B3LYP-D4/C-PCM with no outer waters gives aqueous [Cu(H3SiO4)2]⁻ (linear, singlet, ligand bound by 2 O, protonated at O ×6; ligand, in any protonation state: silicate) a Cu–O(ligand) distance of 1.862 Å.